DFT results

With PBEsol, we obtain for Si: silicon with 5 H added, structure 699ff2 a ΔE vs. initial structure of -0.31 eV.